wurtzite AlN in P63mc, Sc on Al's site next to a vacancy of Al, charge -2, spin 1/2, about C1 symmetry, nucleus: Al with 4 N at 1.86 to 1.89 Å, 1.89 Å from the atom with the most spin
functional: r2SCAN on HSE06 geometries
remark: the isotropic part lacks core polarization
²⁷Al Fermi contact coupling A$_{iso}$: -25.6 MHz
b(²⁷Al) = (A$_∥$ − A$_{iso}$)/2: 1.06 MHz

bare rutile SnO$_2$(110), ordered monolayer of the carboxylic acid C7H5F9O2 (R-COOH → RCOO* + H*, R = 1H,1H,2H,2H-perfluorohexyl, H* on a surface anion), 3.11 × 10¹⁴ molecules/cm², 2 per cell
functional: rev-vdW-DF2
remark: this kind of calculation missed its lab check; sensitive to the slab's thickness; such changes were mostly too negative
Φ$_{coated}$ − Φ$_{uncoated}$ (step in E$_{vac}$ at zero band bending): -0.17 eV

solid InF$_3$ in R-3c, etch reaction InF3(s) + 3 H2O(g) → In(OH)3(g) + 3 HF(g)
functional: rev-vdW-DF2//r2SCAN+rVV10
remark: only r2SCAN+rVV10 has a lab check's verdict
energy change of the overall reaction per etched atom: 3.72 eV

the aqueous cleavage of the Si-O bond of Si(OSiH3)2(OH)-OH (a cluster model of SiO2) by two HF, 3 further explicit waters, etchant at 1 mol/L, its parts already together, associative path
functional: r2SCAN-D4/SMD//B3LYP-D4
remark: this method missed its lab check
G(reactant complex) − G(separated reactants) at 25 °C: 18.2 kJ mol⁻¹
Gibbs free energy of the first transition state (Si-F bond formation and H transfer) relative to the separated reactants at 25 °C: 54.9 kJ mol⁻¹
ΔG for forming the first intermediate, an adduct, from the separate reactants at 25 °C: 36.6 kJ mol⁻¹
G(INT2, adduct) − G(separated reactants) at 25 °C: 25.3 kJ mol⁻¹
Gibbs energy ΔG of the Si–O bond-breaking transition state TS3 at 25 °C referenced to infinitely separated reactants: 35.9 kJ mol⁻¹
free energy of the product complex with respect to the isolated reactants at 25 °C: 1.8 kJ mol⁻¹

Al on Si's site near the interface of pseudomorphic Si0.75Ge0.25 on Si(001), depth 2.1 Å in Si$_{0.75}$Ge$_{0.25}$ from interface 1, 4 Si nearest neighbours
functional: HISS
remark: one site in one model; shallow levels aren't counted
stable charge state across the Si$_{0.75}$Ge$_{0.25}$ band gap: -1 e

HfC in Fm$\bar{3}$m, no. 225, La diffusion via vacancies, occupying the Hf lattice site, associated with a missing Hf atom
functional: r2SCAN
remark: this method missed its lab check; an upper bound; a lower path may be missing
activation energy of diffusion at a fixed vacancy concentration: 2.51 eV

α-cristobalite SiO2(101) with 4.9 single silanols per nm², band of the Si-O stretch of O bonded to Hf and Si (mixed with the Hf-O stretch of O bonded to Hf and Si; the higher in wavenumber of 2 such; one mode per cell) at the reacting site after the step Hf-O-H* + SiMe3(NMe2) → Hf-O-SiMe3* + HNMe2 (earlier: HfCl4 binds at O-H and loses Cl as HCl, then H2O replaces the grafted group's Cl with OH, releasing HCl (three times)), 1.6 nm² cell
functional: r2SCAN+rVV10
remark: the product may have lower forms
mean length of the bonds involved in the stretch: 1.610 Å
longitudinal Cartesian force constant between the bonded atoms: 26.3 eV/Å²
contribution of the assigned motion to the band: 56 %

P migration toward the Si-terminated (011) face of IrSi from below, axis order b < a < c, 1.3 nm⁻² of P, most stable site (depth ≤ 2.15 Å) to most stable surface site
functional: rev-vdW-DF2
remark: not checked against measurements; a host atom moved far off its site; metastable, as a structure with a displaced host atom lies over 1 eV lower; a lower route may have been missed; the saddle leads to a state with a displaced host atom
E$_a$ (overall, without ZPE): 0.22 eV
barrier zero-point correction ΔZPE: -0.02 eV
pre-exponential factor k$_0$ of the rate coefficient at 300 °C: 6.1e+12 s⁻¹

HfO2 in Pca21, Al on Hf's site, net spin 1 μB at charge 0 and 0 μB at charge -1
functional: r2SCAN
remark: the same atoms are lower as another defect; such energies were too low in their lab check
photon energy of vertical emission on electron capture at charge 0, if radiative: 3.28 eV
vertical photoionization energy for hole emission from charge state 0: 1.66 eV

formation of Rh(CH$_2$CHCH$_2$)(C$_2$H$_5$)I(CO)$_2$ from Rh(CH$_2$CHCH$_2$)(CO)$_2$ and CH$_3$CH$_2$I by gas-phase oxidative addition
functional: PBE0-D3(BJ)//ωB97X-D3(BJ)
remark: the same calculation in ωB97M-V missed its lab check on transition metals' reaction enthalpies; the path may end in a higher isomer of the product
Δ$_r$H(298 K): -35.5 kJ mol⁻¹

amorphous oxide of Ga and Zn in the atomic ratio 2:1, Ga atom (bonded to 4 O; 3.97 Å from the defect) at an O vacancy (charge 0; the missing O was bonded to 2 Ga and 1 Zn; nearest metals Ga at 1.2 Å, Ga at 1.5 Å, Zn at 2.7 Å, Ga at 3.5 Å and Zn at 3.6 Å)
functional: r2SCAN
remark: such values missed their lab check; a learned potential made the glass; includes a lasting rearrangement of the glass
⁷¹Ga quadrupolar coupling constant C_Q: -17.8 MHz
EFG asymmetry parameter η: 0.49

m-HfO$_2$(001)/a-SiO$_2$ heterostructure, Si atom (bonded to 3 O at 1.60 to 1.64 Å and 1 N at 1.85 Å; bonded to the added N; 1.3 Å into the amorphous SiO2 from the interface) at an O vacancy with added N (charge +3; 0.6 Å into the amorphous SiO2 from the interface) in a stack
functional: HSE06 ΔSCF
remark: atoms' shifts narrowly missed their lab check; one small model of the interface; includes a wider rearrangement of the stack; atoms move off their sites; the atoms were relaxed in a higher electronic state; the frozen core made Si's shifts 12% too large in test molecules
ΔE$_B$(Si 2p) referenced to the average line position inside the a-SiO$_2$ layer without the defect: 0.78 eV

Si$_2$N$_2$O in Cmc2$_1$, no. 36, $\mathrm{Co_{Si}}$, spin-polarized, total moment 5 μB at charge state 0 and 4 μB at charge state -1
functional: HISS
remark: such values missed their lab check
photon energy of vertical emission on electron capture at charge 0, if radiative: 5.00 eV
vertical optical transition energy for electron ionization at q = -1: 6.81 eV
E$_{em}$ for hole capture at q = -1 (vertical, if radiative): 0.62 eV
vertical photoionization energy for hole emission from charge state 0: 2.43 eV

reaction chd* → cyclo[CH$_2$CHCHCHCHCH]* + H* on Ir(111) precovered with 2.9 CH$_2$CHCH$_2$ per nm², 1.03 nm² cell, chd: 1,3-cyclohexadiene
functional: r2SCAN+rVV10//rev-vdW-DF2
remark: the same calculation in rev-vdW-DF2 missed its lab check on clean surfaces' barriers; the layer rearranges into a higher form than its reference, and a lower one may exist; any barrier to entering the layer is left out
transition-state energy referenced to the vapor-phase reactant: -1.68 eV

outward hopping of atomic O at the Ru(10$\bar{1}$1) facet, O adlayer at 4.5 at./nm² (3 at./cell), only the most weakly held atom starting below the surface, from its energetically preferred site within a depth of 2.15 Å to its preferred surface site
functional: BEEF-vdW on rescaled rev-vdW-DF2 geometries
remark: not checked against measurements
E$_a$ (overall, without ZPE): 0.29 eV

W in Im$\bar{3}$m, no. 229, kink in the [1$\bar{1}$1]-directed step bounding the (110) terrace, averaged over tungsten atoms having 12 neighbors within a 3.28 Å radius, from high-index (17 14 $\bar{5}$) without reconstruction, 11.8 Å between kinks, terraces of width 9.2 Å
functional: PBEsol
outward relaxation perpendicular to the vicinal surface relative to the bulk-terminated position: 0.04 Å
mean signed deviation of bond lengths from their bulk values: -0.3 %
centre of gravity of the occupied d states referenced to the Fermi energy: -2.66 eV

amorphous In-Ga-Zn-O (In:Ga:Zn = 2:3:1), O atom (bonded to 2 Ga and 2 Zn; 2.85 Å from the defect) at interstitial H (charge -1; as a hydroxyl; nearest metals Zn at 2.4 Å, Ga at 2.6 Å, In at 2.7 Å, In at 2.8 Å and Ga at 3.0 Å)
functional: HSE06 on r2SCAN geometries
remark: such values missed their lab check; a learned potential made the glass; it may ionize in a larger cell; metals trap two of the electrons, and in HSE06 such forms are almost never as stable as charge +1
NQCC C_Q for ¹⁷O: -1.74 MHz

SiH$_4$* + F* → SiH$_3$* + HF* on NbSi$_2$(10$\bar{1}$2) (Si termination, precovered with 16.3 F per nm²), A = 1.53 nm²
functional: r2SCAN+rVV10//rev-vdW-DF2
remark: the same calculation in rev-vdW-DF2 missed its lab check on clean surfaces' barriers; the surface itself rearranges; the layer rearranges into a higher form than its reference, and a lower one may exist; the layer has a lower arrangement that the search missed; may include a further rebuilding of the surface; only an estimate, as no saddle converged
reverse activation energy relative to the separately adsorbed products: 1.53 eV

SiH2Cl2 adsorbed on Si-terminated PtSi(011) (axes b < a < c) precovered with 3.8 CH2CHCH2 per nm², A = 1.58 nm²
functional: optB88-vdW//rev-vdW-DF2
remark: the same calculation in rev-vdW-DF2 missed its lab check on clean surfaces
binding energy to the surface (negative if bound): -0.57 eV
adsorption energy penalty vs. the clean surface (positive = weaker binding): -0.11 eV

restructured C54 TiSi$_2$(001) with 11.5 Br nm⁻² adsorbed on the initially bare surface, removal of one surface atom as SiBr4(g), cell area 1.57 nm²
functional: rev-vdW-DF2//r2SCAN+rVV10
remark: not checked against measurements; a rebuilt layer, which a real surface needn't reach; an upper bound
removal energy of the most easily removed site found, with surface species providing any ligands: 1.23 eV

bilayer of α-In2Se3-type Al2Se3 (fourfold side down) on α-In2Se3-type Al2Se3 (fourfold side up) with its upper layer shifted 1/6 of the cell's long diagonal from AcBbA AbBcA stacking, sites lettered from the bottom, anions in capitals, AcBbA BcCaB is at 1/3
functional: r2SCAN+rVV10
remark: not checked against measurements
stacking energy relative to AcBbA BcCaB: 37.70 meV per unit cell
interlayer distance between facing atomic planes: 3.674 Å
potential step (top vacuum minus bottom vacuum): 0.8 mV

a free-standing (101) film of 6 cation layers cut from tetragonal (P42/nmc) ZrO2, indexed on a 3.6 × 3.6 × 5.2 Å cell, bare, doped with 1 Ta for Zr and 1 N for O per 45 Å² cell, dopants in the outermost cation layer
functional: one-shot HSE06 on r2SCAN+rVV10 orbitals and geometries
remark: not checked against measurements
Ta substitution energy, monoclinic TaON in, monoclinic ZrO$_2$ out: 0.372 eV per Ta

bilayer WSSe along the AbA BcB → AbA CaC sliding path (bottom layer S-W-Se, top layer Se-W-S, read upward), strain: +4% biaxial, stacking order: bottom → top, anions: uppercase
functional: rev-vdW-DF2
remark: not checked against measurements; sensitive to the choice of valence shells
interlayer binding energy E$_b$: 21.47 meV/Å²
sliding energy barrier: 17.30 meV per unit cell
interlayer sliding barrier per unit area: 1.766 meV/Å²
maximum interfacial shear stress between the sliding layers: 461 MPa

ZrSiO4 in I41/amd, B on O's site
functional: DD-RSH-CAM
closest boron–oxygen distance, charge state +1: 1.57 Å
displacement of B from the lattice site in charge state +1: 1.30 Å
closest boron–silicon distance, charge state -1: 1.86 Å
displacement of B from the lattice site in charge state -1: 0.15 Å
closest boron–silicon distance, charge state -2: 1.83 Å
displacement of B from the lattice site in charge state -2: 0.11 Å

hexagonal La2O3 in P-3m1, vacancy of O next to interstitial H, charge -3, spin 1, on the O site with 4 La at a mean 2.39 Å, about C3v symmetry, nucleus: La with 1 H at 2.29 Å and 6 O at 2.39 to 3.01 Å, with the most spin, mean of 3 alike
functional: PBEsol on HSE06 geometries
remark: not fully relaxed
N↑ − N↓ in the atom's Voronoi cell: 0.192 electrons

zinc-blende AlAs in F-43m, Be on Al's site next to interstitial H, charge 0, atom: As with 1 Be at 2.23 Å and 3 Al at 2.46 Å, 2.2 Å from the defect
functional: HSE06 ΔSCF on r2SCAN geometries
remark: such values missed their lab check; one k-point can split like atoms by about 0.3 eV
As 3d BE shift vs. pristine crystal: -0.13 eV

4H-SiC, $\mathrm{Be_{C}}$, 4H polytype, charge +4, on the C site with 4 Si at 1.89 Å, atom: C with 1 Be at 1.83 Å and 4 Si at 1.86 to 2.00 Å, 1.8 Å from the defect
functional: r2SCAN
C Bader charge q (ground state): -2.92 e
shift in the QTAIM atomic charge of C from its value in the defect-free crystal: -0.19 e

oxygen interstitial defect in a-Ga-Zn-O, Ga/Zn = 1/2
functional: HSE06 (relaxed in HSE06)
remark: a learned potential made the glass; not checked against measurements; it may sooner change its charge at some sites; a lower hop is often missed
standard deviation over sites of the lowest single-hop barrier (charge -2, the spare oxide ion moves on): 0.35 eV

β-Si3N4(0001) with 6.0 F and 6.0 NH per nm², etch step (*N)SiF3 + HF(g) + H2O(g) → *NH + H2O(g) + SiF4(g) (HF breaking the last Si-N back bond, with H2O as the proton's relay; once the site has reacted with 2 HF), 1.50 nm² cell
functional: r2SCAN+rVV10
length of the newly formed N–H bond in the product: 1.01 Å

amorphous oxide of In and Ga in the atomic ratio 1:5, O atom (neighbours Ga at 1.90 Å (which has 4 O), Ga at 1.93 Å (4 O), Ga at 1.97 Å (4 O); 1.5 Å from the defect) at an O vacancy (charge +2; the missing O was bonded to 3 Ga; nearest metals Ga at 1.4 Å, Ga at 2.2 Å, Ga at 2.4 Å, Ga at 3.4 Å and Ga at 3.5 Å), spectral broadening 1 eV, measured ZnO peak used as the energy calibration standard
functional: r2SCAN with half a core hole
remark: such values missed their lab check; a learned potential made the glass; the structure isn't a minimum in HSE06; includes a lasting rearrangement of the glass
leading-edge position of the O K-edge XAS at σ$_{abs}$ = 0.25 Mb: 532.67 eV
O K-edge XAS intensity-weighted average energy (IWAE, 528–548 eV): 538.91 eV
energy of the 1st of 2 peaks in the oxygen K-edge X-ray absorption spectrum: 535.6 eV
energy position of oxygen K-edge XANES peak 2 of 2: 545.9 eV

O vacancy with added 2 F near the interface of SiO2 on relaxed Si0.25Ge0.75(001), 0.0 Å from interface 1 on the amorphous SiO$_2$ side
functional: HSE06
remark: one site in one model; not checked against measurements
energy of reaction for passivation, with the atomic chemical potential fixed by F$_2$ molecules and E$_F$ at the centre of the Si$_{0.25}$Ge$_{0.75}$ band gap (negative if energy is released): -8.11 eV
passivation reaction energy (negative if exothermic) from 2 HF, releasing H2 (Fermi level at mid-gap of Si0.25Ge0.75): -2.30 eV

hydroxylated β-Ga2O3(010), with 5.8 terminal OH and 5.8 bridging OH per nm², Cl atom (bonded to Ga of the surface; accepting 3 H bonds from O) of reacted SiMe3Cl (split into C3H9Si (on O) and Cl (on Ga)), coverage 0.73 per nm²
functional: r2SCAN+rVV10
remark: other products may be lower
Cl(adsorbate)-Ga(surface) bond distance: 2.49 Å
smallest hydrogen–acceptor separation in hydrogen bonds donated to this atom by oxygen: 2.21 Å
height h above the top non-H atom of the adsorbate-free slab: 0.1 Å